OH(a) → H(a) + O(a) dissociation step on the Si-terminated NbSi2(10-12) facet by r2SCAN+rVV10//rev-vdW-DF2 (remark: the same calculation in rev-vdW-DF2 missed its lab check) -> intrinsic activation energy of the surface step, from the adsorbed reactant 1.03 eV
the gas-phase ion-pair formation e⁻ + Te(OH) → Te⁺ + OH⁻ + e⁻ by B2GP-PLYP-D3(BJ)//ωB97X-D3(BJ) (remark: not checked against measurements) -> thermochemical threshold at 0 K 9.73 eV
gas-phase reaction SiEt4 → SiHEt3 + C2H4 by transition-state theory on ωB97M(2)//PBE0-D3(BJ) (remark: not checked against measurements) -> log10[k∞(200 °C)/s⁻¹] -27.1, log10[k∞(300 °C)/s⁻¹] -20.0, log10[k∞(400 °C)/s⁻¹] -14.9
CuAu-I ordered As2GaIn, interstitial Si diffusion, an ordered alloy, path: the lowest for long-range travel within one plane, charge +2 by HSE (remark: a rival form or path lies close; not checked against measurements) -> migration volume (positive if pressure raises the barrier) 5.8 Å³, strain derivative of the migration barrier for biaxial strain in the (001) plane (tensile positive) -91 meV/%, (∂Em/∂ε)_min over orientations, uniaxial stress along [100] in the tetragonal setting, tension positive -103 meV/%, (∂Em/∂ε)_max over orientations, uniaxial stress along [100] in the tetragonal setting, tension positive 14 meV/%
gas-phase dissociation Cu(acac)(PF3)⁻ → Cu(acac) + PF3⁻, acac: acetylacetonato by ωB97M-V//ωB97X-D3(BJ) (remark: not checked against measurements) -> dissociation energy at 0 K 1.94 eV
W at the Σ11 STGB (boundary plane (113), tilt axis [1-10]) in fcc Ir, substituted for Ir, areal solute concentration 8.16 atoms/nm² by PBEsol + Landauer transport (remark: the same calculation in r2SCAN missed its lab check on pure metals' clean boundaries; may not be converged) -> solute-induced increase in specific grain boundary resistance 0.521 fΩ m², areal resistance 0.800 fΩ m², average reflection probability R 62.1 %, areal Landauer conductance 0.7765 ×10¹⁵ S/m²
model SiOCH: methylated a-SiO2, 2.8 Si-CH3 nm⁻², 1.4 OH nm⁻², reaction O-H* + HfCp2Cl2 → O-Hf(C5H5)2Cl* + HCl (HfCp2Cl2 = dichlorobis(cyclopentadienyl)hafnium), A = 1.45 nm², P = 10 Pa by transition-state theory on rev-vdW-DF2//r2SCAN+rVV10 (remark: this method missed its lab check on sticking probabilities; one patch of a glass that a learned potential made; the slab may have a lower form) -> log10 of the net rate per site in s⁻¹ at 150 °C, ignoring competing reactions -1.1, log10 of the net rate per site in s⁻¹ at 250 °C, ignoring competing reactions -1.4, log10 of the net rate per site in s⁻¹ at 350 °C, ignoring competing reactions -1.6, log10 of the net rate per site in s⁻¹ at 450 °C, ignoring competing reactions -1.8
bare Pt(111), inhibitor layer of aniline (bound by aniline → aniline*), 1.67 nm² cell by optB88-vdW//r2SCAN+rVV10 (remark: r2SCAN+rVV10 missed its lab check on layers' densities and losses) -> full-layer coverage, until sites run out or further molecules gain over 1.0 eV less than the first 1.8 molecules per nm²
substitutional N at the O site in a-InGaZnO with In:Ga:Zn = 5:1:3, site: O, original neighbors: In 2.07 Å, Zn 2.15 Å, In 2.23 Å, In 2.34 Å by r²SCAN (remark: a learned potential made the glass; not checked against measurements, and a related check on crystals missed; a single hole may be bound too weakly; one site in one model; may include the glass's own relaxation; in a larger cell the conduction band may take its electrons) -> charge-state transition level (+/0) under the CBM 0.65 eV, charge-state transition level (+/0) referenced to the VBM 0.53 eV
Ag2ScAl [Fm-3m] by GGA-PBEsol (remark: not checked against measurements) -> ρ₀ × λ, isotropic constant electron mean free path 13.6 ×10⁻¹⁶ Ω m²
the gas-phase dissociative electron attachment e⁻ + HfCl3(Me-amd) → HfCl3⁻ + Me-amd, Me-amd: N,N'-dimethylacetamidinato by r2SCAN-D4//ωB97X-D3(BJ) (remark: not checked against measurements) -> thermochemical threshold at 0 K 3.84 eV
Ge (germanium), interstitial Pd diffusion, path: the lowest for long-range travel, charge 0 by r²SCAN (remark: this method missed its lab check) -> migration volume (positive if pressure raises the barrier) -2.9 Å³, strain derivative of the migration barrier for biaxial strain in the (001) plane (tensile positive), minimum over orientations 17 meV/%, dE_m/dε for in-plane biaxial strain, (001) plane (ε > 0 in tension, max. over orientations) 18 meV/%, (∂Em/∂ε)_min over orientations, uniaxial stress along [110], tension positive -1 meV/%, largest (most positive) strain coefficient of the migration energy among orientations, under uniaxial tension along [110] 19 meV/%
monolayer WSe2 with an adsorbed Zn_3 cluster, most stable cluster geometry obtained, surface reaction not included by r2SCAN+rVV10 (remark: this method missed its lab check) -> energy gain per atom on clustering of isolated adatoms (positive if clustering is favorable) 0.25 eV, E_detach (one atom to an isolated adatom) 0.56 eV, energy per metal atom referenced to the bulk phase of the metal 1.25 eV, binding energy per atom relative to free atoms (positive = bound) 0.43 eV
antipolar Pbca phase of Hf0.5Zr0.5O2 with Y substituted on 6.25% of the cation sites and 1.56% of the O sites vacant for charge compensation, epitaxially strained to the (111) plane of the polar phase at 0% biaxial strain, in its own lowest-energy orientation, single Hf15Zr15Y2O63 SQS by DFT-LDA (remark: not checked against measurements) -> total energy relative to the ferroelectric orthorhombic (Pca2_1) film -11.8 meV per formula unit
gaseous IrCl(OH), name: chloro(hydroxo)iridium by CCSD(T)//ωB97X-D3(BJ) (remark: not checked against measurements; not a one-electron transition, so may not be a spectrum's first strong band) -> vertical ionization energy 9.68 eV
non-crystalline In–Ga–Zn oxide with [In]:[Ga]:[Zn] = 4:2:3, In atom (neighbours O at 2.15, 2.16, 2.16, 2.28 and 2.35 Å; H at 1.93 Å; nearest metal Ga at 3.14 Å; 1.93 Å from the defect) at an O vacancy holding two H (charge +2; as one H on metal and a hydroxyl; the missing O was bonded to 4 In; nearest metals In at 2.1 Å, In at 2.3 Å, In at 2.6 Å, In at 2.6 Å and In at 3.3 Å) by HSE06 on r2SCAN geometries (remark: such values missed their lab check, which had only other elements; a learned potential made the glass) -> C_Q(¹¹⁵In) 204 MHz, EFG asymmetry parameter η 0.85